- rutile TiO2 in P42/mnm, Ru on Ti's site, charge +2, spin 1, about C2 symmetry, nucleus: Ru with 6 O at 1.80 to 2.07 Å, part of the defect and with the most spin: DD-PBE0 on HSE06 geometries (remark: transition-metal guests' couplings missed their lab check; the orbital term is left out, and may be large) one third of the trace of the ¹⁰¹Ru hyperfine tensor 63.2 MHz, b(¹⁰¹Ru) [A∥ = a + 2b] -14.6 MHz